WC predicts that YRhZn4 in F-43m has a volume of 15.2 Å³ per atom. DFT-PBEsol gives CoAl6Ge2 in P-62c a volume of 15.9 Å³ per atom.